DFT results

According to GGA-PBE, LaY5Ta2O14 (C2/m) (remark: doubtful: it includes the strain energy of another functional's geometry) has a ΔEf of -3.40 eV per atom.